Crystal & Symmetry & Case & Theory & Near-Fermi-level density of states (DOS, window half-width ≈ 0.4 eV) [states/eV per atom] \\
\hline
intermetallic LiMgYAg & F-43m & m/n superlattice, m = 1, n = 1 & WC & 0.839 \\